First-principles data

PET-OMAD-S (machine-learned potential) predicts that Sc4S3N (Pm-3m) (remark: doubtful: the cell and its end members may not have kept one structure) has an alloy formation enthalpy from the Fm-3m parent compounds ScS and ScN of 200.3 meV/atom.